Computed values

[GGA-PBEsol] MoTe2, 2D sheet (remark: without LO-TO splitting): top zone-centre optical mode = 296 1/cm
[LDA] ZrS2, sheet, +1.5% biaxial strain in its plane (remark: without LO-TO splitting): top zone-centre optical mode = 334 1/cm